First-principles data

r²SCAN+rVV10 run on zb-Ga₀.₇₅Sc₀.₂₅N:O (12.5% of anion sites) with compensating cation vacancies (4.17% of cation sites), no applied stress, one SQS realization with cell contents Ga₃₄Sc₁₂N₄₂O₆ finished: unit-cell volume per cation site = 24.01 Å³
r²SCAN+rVV10 run on magnesium- and niobium-codoped wurtzite GaN, with 33.3% and 16.7% of cation sites occupied, respectively, zero stress, one Ga₂₄Mg₁₆Nb₈N₄₈ SQS supercell, coherent switching path through the planar layered-hexagonal structure finished: V_TS per cation = 23.12 Å³, axial ratio c/a at the transition state = 1.284, computed band-gap energy (at the transition state) = 1.5 eV
r²SCAN+rVV10 run on polar Pca2₁ Hf₀.₅Zr₀.₅O₂ with cation-site fractions of 12.5% Y and 12.5% Nb, unstressed, one Hf₁₂Zr₁₂Y₄Nb₄O₆₄ SQS, +P to −P along the lowest unconstrained path located, 32 f.u. switched finished: V_TS per cation = 34.17 Å³, computed band-gap energy (at the transition state) = 3.7 eV
r²SCAN+rVV10 run on polar Pca2₁ ZrO₂ with cation-site fractions of 6.25% Al and 3.12% W, no applied stress, one SQS realization with cell contents Zr₂₉Al₂WO₆₄ finished: unit-cell volume per cation site = 33.76 Å³, average polar anion displacement relative to the fluorite structure = 0.222 Å
r²SCAN+rVV10 run on polar orthorhombic (Pca21) Hf0.5Zr0.5O2 with Gd on 6.25% of the cation sites and compensating vacancies on 1.56% of the O sites, (111) film at 0% biaxial strain, one quasi-random Hf15Zr15Gd2O63 cell, uniform polarization reversal with the polar and spacer layers swapping roles (remark: 4f levels left out) finished: V_TS per cation = 33.87 Å³, computed band-gap energy (at the transition state) = 4.1 eV
r²SCAN+rVV10 run on antipolar orthorhombic (Pbca) HfO2, clamped to the polar phase's (101) plane at +1% biaxial strain, in its own lowest orientation finished: unit-cell volume per cation site = 33.31 Å³, (σ_xx + σ_yy)/2 with z along the plane normal, tensile positive = 4.6 GPa
r²SCAN+rVV10 run on monoclinic (P21/c) ZrO2 with Ba on 3.12% of the cation sites and compensating vacancies on 1.56% of the O sites, clamped to the polar phase's (111) plane at +1% biaxial strain, in its own lowest orientation, one quasi-random Zr31BaO63 cell finished: unit-cell volume per cation site = 33.81 Å³, (σ_xx + σ_yy)/2 with z along the plane normal, tensile positive = -4.5 GPa
r²SCAN+rVV10 run on polar orthorhombic (Pca21) HfO2 with uncompensated vacancies on 6.25% of the O sites, stress-free, Hf32O60 cell, uniform polarization reversal through the tetragonal structure finished: V_TS per cation = 32.87 Å³, computed band-gap energy (at the transition state) = 0.9 eV
r²SCAN+rVV10 run on tetragonal (P42/nmc) ZrO₂:Ba with Ba at a cation-site fraction of 6.25% and compensating V_O at an O-site fraction of 3.12%, film constrained in plane to the (001) net of the polar phase, biaxially strained by 0%, own lowest-energy orientation, alloy modeled by one Zr₃₀Ba₂O₆₂ SQS (remark: the tetragonal cell is distorted, and is tetragonal only on average) finished: unit-cell volume per cation site = 34.77 Å³, (σ_xx + σ_yy)/2 with z along the plane normal, tensile positive = 3.4 GPa
r²SCAN+rVV10 run on anion-doped polar o-HfO₂ with 3.12% of the anion sites occupied by N and 1.56% of the O sites vacant as charge compensation, no applied stress, Hf₃₂O₆₁N₂ supercell, polarity inversion in 32 f.u. via the lowest-energy unconstrained route found finished: V_TS per cation = 33.01 Å³, computed band-gap energy (at the transition state) = 3.9 eV
r²SCAN+rVV10 run on tetragonal P42/nmc Hf₀.₅Zr₀.₅O₂ with La and Ta substituting 3.12% and 3.12% of the cations, respectively, no applied stress, one SQS realization with cell contents Hf₁₅Zr₁₅LaTaO₆₄ finished: unit-cell volume per cation site = 33.65 Å³
r²SCAN+rVV10 run on Ge:HfO₂ in the non-polar Pbcn phase, 18.8% Ge on cation sites, no applied stress, one SQS realization with cell contents Hf₂₆Ge₆O₆₄ finished: unit-cell volume per cation site = 34.41 Å³